zinc-blende ZnS, substitutional O impurity at the S site by r2SCAN → Bader charge of the O atom in charge state 0 -1.26 e